Computed values

CsPbCO3H (space group P-6m2), at 1.5 GPa
functional: GGA-PBEsol
calculated bandgap energy: 0.99 eV

K2AlH5 (space group P4/mmm)
functional: GGA-PBEsol
calculated bandgap energy: 2.13 eV

LaSrPSe (space group R3m)
functional: HSE06 hybrid DFT
calculated bandgap energy: 1.60 eV

ordered Sn0.5Si0.5SSe, two-dimensional crystal
functional: HSEsol
calculated bandgap energy: 1.21 eV

LuOBr (space group Pmmn)
functional: DSH
calculated bandgap energy: 7.05 eV

pentaerythritol (C5H12O4), 6 GPa
functional: HSE06+D3
calculated bandgap energy: 7.04 eV

LiAgIn2Sn2Se8 (space group Imm2)
functional: r2SCAN meta-GGA
calculated bandgap energy: 0.44 eV

U-Sn compound USn (space group R-3m), +2.4% uniaxial strain parallel to [0001]
functional: HSE06 hybrid DFT
remark: doubtful: it relaxed to a cell whose proportions differ from the given one's by over 8%
calculated bandgap energy: 0.00 eV

indium oxide In2O (space group P-3m1)
functional: HSE12s
calculated bandgap energy: 0.00 eV

RbCs3OI2 (space group Immm), +1% isotropic strain within the (001) plane
functional: HSE06 hybrid DFT
calculated bandgap energy: 2.01 eV

Ti-Ta-Nb compound TiTa6Nb2 (space group P-3m1)
functional: SCAN
calculated bandgap energy: 0.00 eV

C22H14N2 (space group P21/c), at 2 GPa
functional: HSE06+D3
calculated bandgap energy: 2.77 eV

Sb4S3 (space group R-3m)
functional: HLE17
calculated bandgap energy: 0.00 eV

C4H6N2O2Ge (space group Pmmn)
functional: HSE06+D3
calculated bandgap energy: 6.65 eV

Cu2SiS2Se (space group Imm2)
functional: r2SCAN meta-GGA
calculated bandgap energy: 0.51 eV

Tl2TeO2F4 (space group I4/m)
functional: DFT-LDA
calculated bandgap energy: 2.62 eV